Calculated properties

formula	space group	system	functional	remark	result
trigonal silicon dioxide	P3_121	cleavage fracture on (11-20) planes, α-quartz polymorph, O/O terminations, corrugated fracture surfaces overlapping by 1.05 Å along the plane normal	r2SCAN	-	surface broken bond density D_b 8.7 per nm²; constrained (uniaxial-strain) modulus M normal to the plane 85 GPa
NiSi	Pnma	cleavage on the (110) plane, MnP-type structure, axes b < a < c, a corrugated cut whose sides interlock by 0.40 Å, with Si outermost on both sides	r2SCAN	this cut was chosen for its relaxed work, and a flat one may break fewer bonds	surface broken bond density D_b 53.0 per nm²
cubic gold	Fm-3m	cleavage fracture on (110) planes, fracture between adjacent planes of atoms initially 1.46 Å apart	r2SCAN	-	surface broken bond density D_b 49.9 per nm²; constrained (uniaxial-strain) modulus M normal to the plane 180 GPa